DFT results

We ran r²SCAN+rVV10 on Sc<sub>3</sub>BiTe<sub>2</sub> (Immm) and found that its G-modulus is 36.4 GPa, its E-modulus is 92.7 GPa, its Poisson's ratio σ is 0.27, its density is 6.45 g/cm3, its bulk modulus B is 68.1 GPa and its A<sub>U</sub> is 1.9.
We ran r²SCAN on Ta3Ga2C (P4132) and found that its G-modulus is 119 GPa, its E-modulus is 303 GPa, its Poisson's ratio σ is 0.27, its density is 13.3 g/cm3, its bulk modulus B is 220 GPa and its A<sub>U</sub> is 0.06.
We ran r²SCAN on InSnF5 (Immm) and found that its G-modulus is 19.6 GPa, its E-modulus is 53.6 GPa, its Poisson's ratio σ is 0.37, its density is 4.35 g/cm3, its bulk modulus B is 63.1 GPa and its A<sub>U</sub> is 18.
When GaY<sub>3</sub>N (Cmcm) is calculated with r²SCAN, the G-modulus is 58.2 GPa, the E-modulus is 142 GPa, the Poisson's ratio σ is 0.22, the density is 5.41 g/cm3, the bulk modulus B is 86.1 GPa and the A<sub>U</sub> is 0.06.
We ran r²SCAN on Ni4BP (P4/mmm) and found that its G-modulus is 76.2 GPa, its E-modulus is 205 GPa, its Poisson's ratio σ is 0.35, its density is 7.29 g/cm3, its bulk modulus B is 222 GPa and its A<sub>U</sub> is 0.53.
When C<sub>12</sub>H<sub>15</sub>ClO<sub>3</sub> (P-1) is calculated with r²SCAN+rVV10, the G-modulus is 7.1 GPa, the E-modulus is 18.3 GPa, the Poisson's ratio σ is 0.28, the density is 1.48 g/cm3, the bulk modulus B is 12.7 GPa and the A<sub>U</sub> is 3.0.
When Al<sub>3</sub>Ni<sub>2</sub>Ca<sub>2</sub> (C2/m) is calculated with r²SCAN, the G-modulus is 44.9 GPa, the E-modulus is 111 GPa, the Poisson's ratio σ is 0.24, the density is 3.53 g/cm3, the bulk modulus B is 68.5 GPa and the A<sub>U</sub> is 1.2.
When PtRhRuV (Pmmm) is calculated with r²SCAN, the G-modulus is 181 GPa, the E-modulus is 450 GPa, the Poisson's ratio σ is 0.24, the density is 13.6 g/cm3, the bulk modulus B is 292 GPa and the A<sub>U</sub> is 0.41.
When C<sub>12</sub>H<sub>22</sub>O<sub>4</sub>Pb (P-1) is calculated with r²SCAN+rVV10, the G-modulus is 6.7 GPa, the E-modulus is 17.3 GPa, the Poisson's ratio σ is 0.29, the density is 2.19 g/cm3, the bulk modulus B is 13.1 GPa and the A<sub>U</sub> is 2.0.
We ran r²SCAN on AuCuCa<sub>2</sub>As<sub>2</sub> (P-6m2) and found that its G-modulus is 37.5 GPa, its E-modulus is 95.2 GPa, its Poisson's ratio σ is 0.27, its density is 6.39 g/cm3, its bulk modulus B is 63.1 GPa and its A<sub>U</sub> is 0.54.
We ran r²SCAN on InAu<sub>4</sub>PdSr (I-4m2) and found that its G-modulus is 26.9 GPa, its E-modulus is 74.2 GPa, its Poisson's ratio σ is 0.38, its density is 12.9 g/cm3, its bulk modulus B is 103 GPa and its A<sub>U</sub> is 0.81.
When NbNa<sub>5</sub>O<sub>5</sub> (C2/c) is calculated with r²SCAN, the G-modulus is 31.4 GPa, the E-modulus is 80.5 GPa, the Poisson's ratio σ is 0.28, the density is 3.13 g/cm3, the bulk modulus B is 60.2 GPa and the A<sub>U</sub> is 1.1.
When ZnPd<sub>5</sub>Sb (P4/mmm) is calculated with r²SCAN, the G-modulus is 49.5 GPa, the E-modulus is 134 GPa, the Poisson's ratio σ is 0.35, the density is 10.4 g/cm3, the bulk modulus B is 152 GPa and the A<sub>U</sub> is 1.4.
When Al<sub>2</sub>Mg (I4<sub>1</sub>/amd) is calculated with r²SCAN, the G-modulus is 32.7 GPa, the E-modulus is 84.6 GPa, the Poisson's ratio σ is 0.29, the density is 2.43 g/cm3, the bulk modulus B is 67.6 GPa and the A<sub>U</sub> is 0.21.
We ran r²SCAN on SnAg<sub>2</sub>Se<sub>2</sub> (R-3m) and found that its G-modulus is 14.6 GPa, its E-modulus is 40.5 GPa, its Poisson's ratio σ is 0.39, its density is 7.15 g/cm3, its bulk modulus B is 60.2 GPa and its A<sub>U</sub> is 14.
We ran r²SCAN on TaInSr<sub>2</sub>O<sub>6</sub> (C2/m) and found that its G-modulus is 71.9 GPa, its E-modulus is 188 GPa, its Poisson's ratio σ is 0.31, its density is 7.00 g/cm3, its bulk modulus B is 161 GPa and its A<sub>U</sub> is 0.24.
We ran r²SCAN on the dysprosium cobalt boride DyCo2B2 (I4/mmm) and found that its G-modulus is 116 GPa, its E-modulus is 279 GPa, its Poisson's ratio σ is 0.20, its density is 8.61 g/cm3, its bulk modulus B is 151 GPa and its A<sub>U</sub> is 0.38.
When Sc7V9O24 (P1) is calculated with r²SCAN+U, the G-modulus is 84.5 GPa, the E-modulus is 222 GPa, the Poisson's ratio σ is 0.31, the density is 4.35 g/cm3, the bulk modulus B is 196 GPa and the A<sub>U</sub> is 0.07.
We ran r²SCAN on Al<sub>2</sub>GaPd (P2<sub>1</sub>/m) and found that its G-modulus is 35.5 GPa, its E-modulus is 95.2 GPa, its Poisson's ratio σ is 0.34, its density is 5.99 g/cm3, its bulk modulus B is 88.4 GPa and its A<sub>U</sub> is 2.5.
We ran r²SCAN on Cu<sub>4</sub>RhZr (F-43m) and found that its G-modulus is 68.6 GPa, its E-modulus is 183 GPa, its Poisson's ratio σ is 0.33, its density is 9.37 g/cm3, its bulk modulus B is 180 GPa and its A<sub>U</sub> is 0.06.
When HfPd6Al (P4/mmm) is calculated with r²SCAN, the G-modulus is 73.9 GPa, the E-modulus is 196 GPa, the Poisson's ratio σ is 0.33, the density is 11.6 g/cm3, the bulk modulus B is 187 GPa and the A<sub>U</sub> is 0.90.
We ran r²SCAN on TaFe6P4 (P-6m2) and found that its G-modulus is 98.7 GPa, its E-modulus is 245 GPa, its Poisson's ratio σ is 0.24, its density is 8.30 g/cm3, its bulk modulus B is 155 GPa and its A<sub>U</sub> is 0.04.
We ran r²SCAN on AuBaSeF (Cmme) and found that its G-modulus is 18.3 GPa, its E-modulus is 48.9 GPa, its Poisson's ratio σ is 0.34, its density is 7.59 g/cm3, its bulk modulus B is 49.3 GPa and its A<sub>U</sub> is 1.6.
We ran r²SCAN on Ti<sub>3</sub>MnTe<sub>6</sub> (R-3) and found that its G-modulus is 27.9 GPa, its E-modulus is 67.9 GPa, its Poisson's ratio σ is 0.21, its density is 6.09 g/cm3, its bulk modulus B is 38.8 GPa and its A<sub>U</sub> is 0.31.
When Sn2P2S6 (Pc) is measured, the density is 3.54 g/cm³ (298 K). We ran r²SCAN on ferroelectric Sn<sub>2</sub>P<sub>2</sub>S<sub>6</sub> and found that its G-modulus is 10.1 GPa, its E-modulus is 24.7 GPa, its Poisson's ratio σ is 0.22, its density is 3.31 g/cm3, its bulk modulus B is 13.4 GPa and its A<sub>U</sub> is 1.4.
When CaAuAl (Pnma) is calculated with r²SCAN, the G-modulus is 32.0 GPa, the E-modulus is 84.0 GPa, the Poisson's ratio σ is 0.31, the density is 6.88 g/cm3, the bulk modulus B is 74.3 GPa and the A<sub>U</sub> is 0.75.
We ran r²SCAN on Sn<sub>2</sub>PtPd<sub>3</sub>La<sub>2</sub> (P3m1) and found that its G-modulus is 34.1 GPa, its E-modulus is 91.1 GPa, its Poisson's ratio σ is 0.33, its density is 9.63 g/cm3, its bulk modulus B is 87.2 GPa and its A<sub>U</sub> is 0.26.
When CrBaF<sub>4</sub> (I4/mcm) is calculated with r²SCAN+U, the G-modulus is 19.1 GPa, the E-modulus is 51.9 GPa, the Poisson's ratio σ is 0.36, the density is 4.34 g/cm3, the bulk modulus B is 59.5 GPa and the A<sub>U</sub> is 0.36.
When SnAl<sub>2</sub>Pd<sub>8</sub> (C2/m) is calculated with r²SCAN, the G-modulus is 43.1 GPa, the E-modulus is 119 GPa, the Poisson's ratio σ is 0.38, the density is 10.2 g/cm3, the bulk modulus B is 159 GPa and the A<sub>U</sub> is 0.99.
When Sr2LaY (P4mm) is calculated with r²SCAN, the G-modulus is 10.6 GPa, the E-modulus is 26.9 GPa, the Poisson's ratio σ is 0.26, the density is 3.72 g/cm3, the bulk modulus B is 19.0 GPa and the A<sub>U</sub> is 0.99.
When Al<sub>2</sub>Pb<sub>2</sub>Si<sub>2</sub>O<sub>9</sub> (Pbcn) is calculated with r²SCAN, the G-modulus is 68.3 GPa, the E-modulus is 168 GPa, the Poisson's ratio σ is 0.23, the density is 6.15 g/cm3, the bulk modulus B is 103 GPa and the A<sub>U</sub> is 0.07.
We ran r²SCAN on Au<sub>2</sub>Ag<sub>3</sub>Y<sub>3</sub> (P-62m) and found that its G-modulus is 30.0 GPa, its E-modulus is 80.2 GPa, its Poisson's ratio σ is 0.34, its density is 9.03 g/cm3, its bulk modulus B is 81.2 GPa and its A<sub>U</sub> is 0.14.